Formula  Symmetry  Functional  Remark  Energy relative to I222 (form 1) [meV atom⁻¹]
PbAg2SnS4  Imma, No. 74  vdW-DF-C09  doubtful: it includes the strain energy of another functional's geometry  -45.41